According to hybrid DFT (HSE06), a 2D sheet of PtSSe (bilayer, one layer rotated by 180°, Se directly above Se) has a calculated band gap of 1.29 eV.
According to MS2, BiAgCs<sub>2</sub> (No. 63) has a calculated band gap of 0.96 eV.
At the non-SCC DFTB+LJ (tight binding) level, a 2D sheet of boron nitride (bilayer, parallel stacking, N over B) shows a calculated band gap of 3.94 eV.
According to revPBE, Cd2ZnSeSTe (Pmm2) (1 + 1 superlattice) has a calculated band gap of 0.56 eV.
At the PBE+D3(BJ) level, WTaS<sub>4</sub> (No. 187) shows a density of states within about 0.4 eV of the Fermi level of 0.329 states/eV per atom.
At the PBE+D3(BJ) level, a 2D sheet of niobium(IV) selenide (bilayer, 180° twist, Se above a hollow site) shows a lattice constant a of 3.422 Å, a mean distance to the nearest neighbour of 2.592 Å, a height between the outermost atoms of 9.494 Å and a spacing of the two layers' centres of 6.119 Å.
At the rev-vdW-DF2 level, a sheet of CoO2 (two layers, turned 180°, O over O) shows a work function of 7.94 eV.
At the MACE-MPA-0 (machine-learned potential) level, ordered Mo<sub>0.5</sub>W<sub>0.5</sub>GeSi (No. 38) (1:1 superlattice) shows a shear modulus (Hill average) of 147.8 GPa and a Young's modulus (Hill average) of 356.6 GPa.
At the SevenNet-0 (machine-learned potential) level, Co2Pt3PdNi2 (Pmm2) shows a volume of 13.4 Å³ per atom.
At the DFT (PBE) level, GaCu<sub>3</sub> (No. 194) shows a formation energy of -0.10 eV per atom.
According to DFT-LDA, a 2D sheet of ordered In<sub>0.5</sub>Ga<sub>0.5</sub>S<sub>0.5</sub>Se<sub>0.5</sub> (2L, θ = 180°, S atop Se) has a calculated smallest direct gap of 1.241 eV.
At the vdW-DF-cx level, a 2D sheet of molybdenum(IV) telluride (bilayer, one layer rotated by 180°, Te directly above Te) shows a calculated band gap of 1.12 eV.
At the DFT (r2SCAN) level, monoclinic Ni2 Pt1 Ru1 Si4 (Pm) (1/1 superlattice) (remark: doubtful: the average over energy may be far from the value at the Fermi level itself, and can even change the other way) shows a density of states within about 0.4 eV of the Fermi level of 0.308 states/eV per atom.
At the DFT (PBEsol) level, omeiite (OsAs<sub>2</sub>) (remark: doubtful) shows a static dielectric constant of 33.4.
At the DFT (PBE) level, Ta2Nb4C3N3 (Pc) (2 + 2 superlattice) shows a density of 9.995 g/cm³, a mean distance to the nearest neighbour of 2.240 Å, a lattice constant a of 5.943 Å, a lattice constant b of 6.018 Å, a lattice constant c of 7.746 Å and a β of the conventional cell of 103.3 °.
At the DFT (PBEsol) level, Mn3InC (Pm-3m) shows a density of states within about 0.4 eV of the Fermi level of 0.945 states/eV per atom, a spin polarisation near the Fermi level of -29.76 % and a largest spin moment on one atom of 1.472 μB.